Calculated properties

formula & symmetry & system & functional & remark & calculated smallest direct gap [eV] \\
\hline
Sn3GeSe8 & P2/m, monoclinic & +2% uniaxial strain along [100], other dimensions held & PBE+D3(BJ) & doubtful: the gap is so narrow that the bands may be crossed or inverted & 0.310 \\